Computed values

PBEsol run on Si(001)-2×1 with all other surface sites capped by H, band of the antisymmetric Ge-H stretch of GeH3 bonded to Ge (mixed with the antisymmetric Ge-H stretch of GeH3 bonded to Si; 2 modes per cell) at the reacting site after the step Ge2H6(g) → GeH3* + GeH3* (at neighbouring atoms of two dimers in one row (bare Si and bare Ge)), 2.4 nm² surface cell (remark: not checked against measurements; the product may have lower forms; rough, from few k-points) finished: in-plane infrared intensity Ix + Iy per cell = 480 km/mol
HSE06 run on N on O's site in amorphous In-Ga oxide (In:Ga = 1:5), at an O site originally bonded to Ga at 1.87 Å, Ga at 1.89 Å, In at 2.13 Å (remark: a learned potential made the glass; not checked against measurements, and a related check on crystals missed; the RPA puts such levels lower in energy; one site in one model) finished: Ec − ε(−1/+1) = 1.12 eV
transition-state theory on optB88-vdW//r2SCAN+rVV10 (no better than guessing on published processes) run on clean Ru(0001) vs. amorphous TiO2 with 4.1 OH/nm², initial uptake of tricarbonyl(trimethylenemethane)ruthenium with no inhibitor, precursor gas at 10 Pa (remark: r2SCAN+rVV10 missed its lab check on sticking probabilities; first steps on ideal surfaces, not a film's selectivity; one patch of a glass that a learned potential made; this approach missed its lab check on selectivity; uptake on Ru(0001) may be too high) finished: log10(R_Ru(0001)/R_TiO2) for uptake at 150 °C = 6.9, log10(R_Ru(0001)/R_TiO2) for uptake at 250 °C = 6.7
r²SCAN run on Si-terminated fluorite CoSi2(111) with one adsorbed N atom per cell, cut with its top layer 0.77 Å above the next (Co) layer, 147 Å² surface cell finished: mean Co-N bond length between added atoms and substrate = 1.96 Å, mean Si-N bond length between added atoms and substrate = 1.73 Å
r2SCAN + spin-orbit coupling run on AuCu3-type YSn3 [No. 221], r²SCAN geometry finished: Fermi velocity averaged over the Fermi surface = 10.2 ×10⁵ m/s
PBEsol on rescaled r2SCAN geometries run on copper [No. 225], cleavage fracture on a (111) plane decorated with Ga_Cu substitutional defects, Γ_Ga = 4.52 nm⁻² (1 per 4 primitive 2D cells), cell charge q = 0, cleaved between atomic planes spaced by 2.06 Å (remark: the same calculation in r2SCAN missed its lab check) finished: segregation energy per Ga atom from the bulk to the relaxed fracture surface (negative for an embrittler) = -0.53 eV, relative change in relaxed work of separation with respect to the pure crystal = -11.8 %
PBE0-D3(BJ)//ωB97X-D3(BJ) run on gas-phase dissociative ionization e⁻ + Rh(NMe2) → Rh⁺ + NMe2 + 2 e⁻ (remark: not checked against measurements; an atom's spin-orbit lowering may be too small) finished: thermodynamic threshold energy at 0 K = 9.65 eV
r²SCAN run on polar orthorhombic (Pca21) HfO2 with La on 12.5% of the cation sites and Mo on 6.25% of the cation sites, stress-free, one quasi-random Hf26La4Mo2O64 cell, lowest unconstrained path found for polarization reversal in 32 formula units (remark: not checked against measurements; the path passes a structure below both polar states) finished: ferroelectric switching energy barrier = 16.2 meV per formula unit
r2SCAN+rVV10 run on Cu_n (n = 4) on O-precovered Ru(0001) (¼ ML O in hcp hollows, 2×2 periodicity) (remark: the slab's magnetism may be an artefact; this method missed its lab check; reactions weren't searched for, so a lower one may exist) finished: energy of a surface-bond-breaking form relative to the ground-state intact form = -0.14 eV
transition-state theory on RPBE//r2SCAN+rVV10 run on 4H-SiC(0001):H, reaction CH4(g) + H* → CH3* + H2(g) (exchange with a surface group; the two bonds swap partners) at a surface Si atom, 0.98 nm² supercell (remark: not checked against measurements) finished: log10 r (r in s⁻¹ per free site), from the gas phase at 1 Torr and 1100 °C = -10.2, log10 r (r in s⁻¹ per free site), from the gas phase at 1 Torr and 1350 °C = -8.0, log10 r (r in s⁻¹ per free site), from the gas phase at 1 Torr and 1600 °C = -6.3
HSE06 run on ZB indium monoarsenide, oxygen replacing arsenic, defect charge of +1 finished: on-site force constant of O along the softest direction = 3.0 eV/Å², middle eigenvalue of the on-site force-constant matrix of O = 9.5 eV/Å², on-site force constant of O along the stiffest direction = 9.5 eV/Å²
r2SCAN+rVV10 run on unsupported (101) nanosheet comprising 8 cationic layers of orthorhombic Pca21-ZrO2, polar axis: c, surface substitution: one O by 2 F, substitutions per face: 2, cell area: 37 Å² (remark: not checked against measurements; it may have no barrier to the lower form; only metastable) finished: mean bond length of F bound to 1 cation (at the polarization's positive face) = 1.89 Å, mean Bader charge of F bound to 1 cation (at the polarization's positive face) = -0.68 e, ⟨dM–F⟩ for μ_2-F at the positive polar surface = 2.18 Å, average Bader charge on F atoms bonded to 2 cations at the positively polarized surface = -0.77 e, ⟨dM–O⟩ for μ_3-O at the positive polar surface = 2.10 Å, average Bader charge on O atoms bonded to 3 cations at the positively polarized surface = -1.29 e
r2SCAN+rVV10 run on clean AlAs(110), band of the antisymmetric C-H stretch of CH3 bonded to C (6 modes per cell) at the reacting site after the step AsH2C(CH3)3(g) → AsHC(CH3)3* + H* (at two bonded surface atoms (bare Al and bare As)), 1.4 nm² surface cell (remark: the product may have lower forms) finished: intensity-weighted average harmonic wavenumber = 3064 1/cm, anharmonic frequency (Morse estimate) = 2933 1/cm, ω_harm (D in place of H) = 2268 1/cm
PBE0-D3(BJ)//ωB97X-D3(BJ) run on the gas-phase dissociative electron attachment e⁻ + SnMe3(NMe2) → SnMe3 + NMe2⁻ (remark: not checked against measurements) finished: thermodynamic threshold energy at 0 K = 2.17 eV
scalar-relativistic r2SCAN run on two-atom system of uncharged Ne and Ir in free space, lowest state found, E_int/Vnn, with Vnn the nuclear repulsion energy (remark: not checked against measurements; lacks spin-orbit coupling, which matters here) finished: screening function at an interatomic distance of 1.5 Å = 0.00109, screening function at an interatomic distance of 1.6 Å = 0.000741, screening function at an interatomic distance of 1.8 Å = 0.000391, screening function at an interatomic distance of 2 Å = 0.000195, screening function at an interatomic distance of 2.2 Å = 9.27e-05, screening function at an interatomic distance of 2.4 Å = 4.37e-05
r2SCAN molecular dynamics run on hafnium(IV) oxide, O knock-on, monoclinic baddeleyite structure, axes a < b < c, β = 99°, bonded to 3 Hf, 192-atom cell at 0 K, kicked about 3° off the line of one of its bonds, away from that neighbour, 33° from pointing at a bonded neighbour, 112° from the c axis, on a line that passes 1.0 Å from the O atom 2.3 Å ahead, one trajectory after a recoil of 29.7 eV finished: recoil atom kinetic energy after 2.97 fs = 25.34 eV, recoil atom kinetic energy after 4.18 fs = 20.62 eV, recoil atom kinetic energy after 5.45 fs = 15.12 eV, recoil atom kinetic energy after 8.44 fs = 12.19 eV, recoil atom kinetic energy after 12.98 fs = 9.46 eV, recoil atom kinetic energy after 19.21 fs = 6.62 eV
scalar-relativistic r2SCAN run on an isolated pair of neutral N and Ba atoms, lowest electronic state found, positive if the Ba end is positive finished: dipole moment at a separation of 0.5 Å = 1.56 D, dipole moment at a separation of 0.6 Å = 1.43 D, dipole moment at a separation of 0.7 Å = 1.55 D, dipole moment at a separation of 0.8 Å = 1.29 D, dipole moment at a separation of 0.9 Å = 1.36 D, dipole moment at a separation of 1 Å = 2.33 D
LAK run on Ca7Ni4Sn13 [P4/m], r2SCAN structure finished: Fermi velocity averaged over the Fermi surface = 4.30 ×10⁵ m/s
r2SCAN-D4//ωB97X-D3(BJ) run on the gas-phase oxidative addition RhCl(PF3)2 + CH3CH2I → Rh(C2H5)ClI(PF3)2 (remark: the same calculation in ωB97M-V missed its lab check on transition metals' reaction enthalpies) finished: reaction enthalpy ΔHr (298 K) = -113.6 kJ/mol
RPBE run on the (11-25) twin boundary in WC-type MoP (remark: not checked against measurements) finished: GBE (grain boundary energy) = 1.850 J m⁻²
CCSD(T)//ωB97X-D3(BJ) run on gas-phase dissociation Sn(OtBu) → Sn + OtBu (remark: not checked against measurements; an atom's spin-orbit lowering may be too small) finished: bond dissociation energy at 0 K = 3.31 eV
r2SCAN+rVV10 run on wurtzite Al0.75Sc0.25N with Gd on 4.17% of the cation sites, stress-free, one quasi-random Al34Sc12Gd2N48 cell finished: average Born dynamical charge of N transverse to the c axis = -2.74 e, mean Z*zz of N (z ∥ c) = -2.88 e
ωB97M-V/C-PCM//B3LYP-D4 run on H3PO4-promoted Si–N hydrolysis of the silicon nitride model cluster SiF3-N(SiH3)2 in water, 1 M etchant, 3 more waters treated explicitly, associative channel (remark: this method missed its lab check) finished: free energy of the pre-reaction complex with respect to the isolated reactants at 25 °C = 30.4 kJ/mol, free energy of the Si–O bond-forming transition state TS1 relative to the isolated reactants at 25 °C = 44.2 kJ/mol, free energy of intermediate 1 (adduct) at 25 °C with respect to the separated reactants = 25.3 kJ/mol, ΔG of the second intermediate vs. separated reactants (adduct, 25 °C) = 44.5 kJ/mol, Gibbs energy ΔG of transition state 3 (hydrogen transfer step) with respect to infinitely separated reactants at 25 °C = 45.3 kJ/mol, free energy of adduct intermediate IM3 with respect to the isolated reactants at 25 °C = 16.5 kJ/mol
HSE06-D3(BJ)//r2SCAN+rVV10 run on a-Al2O3 with an OH site density of 7.2 sites/nm², tricarbonyl(trimethylenemethane)ruthenium adsorbed on a full inhibitor layer of (dimethylamino)trimethylsilane (bound by SiMe3(NMe2) + H* → SiC3H9* + C2H7N; 2.7 per nm²), less one molecule per cell,, surface cell area 1.11 nm² (remark: not checked against measurements; one patch of a glass that a learned potential made; the slab has a lower form) finished: non-dissociative adsorption energy (negative if bound) = -0.82 eV